Computed values

Formula & Symmetry & System & Theory & Remark & Result & lab value \\
\hline
body-centered cubic columbium & - & - & GFN1-xTB (tight binding) & - & bulk modulus B_0 100 GPa & bulk modulus = 170 GPa (bcc) \\
brookite (titanium(IV) oxide) & - & - & HSEsol & - & calculated electronic band gap 3.75 eV & band gap = 3.2 eV (brookite) \\
niobium(III) nitride (NbN) & Fm-3m & - & LDA & - & calculated density 8.585 g cm⁻³; avg. NN distance r_NN 2.179 Å; a-axis lattice constant 4.357 Å; mean bond length between the Nb site and its 6 nearest neighbours 2.179 Å & density = 8.47 g/cm³ (δ, cubic, B1 (rock-salt), calculated from X-ray lattice constants), a = 4.393 Å (fcc, 298 K) \\
cubic perovskite barium zirconium oxide & - & [111] axis strained by +1.6%, remaining dimensions unchanged & PBEsol & - & calculated E_g^dir 3.286 eV & unstrained BaZrO3 (cubic perovskite, Pm-3m): smallest direct gap = 5.3 eV (Γ-Γ) \\
ScInN2 & P4/mmm & +1% uniaxial strain along [001] & GW (G₀W₀@PBE) & - & calculated E_g^dir 1.461 eV & - \\
fluorite-type copper dialuminide & Fm-3m & - & EAM (force field) & without LO-TO splitting & highest Γ-point phonon frequency 234 cm⁻¹ & - \\
Mg5Sn2O7 & C2/m & constrained to the Mg5Zn2O7 lattice & r2SCAN & - & directionally averaged hole effective mass (harmonic mean) 0.744 m0 & - \\
ordered In0.75Ga0.25N & P3m1 & - & r2SCAN & - & volume per atom 14.6 Å3/atom & - \\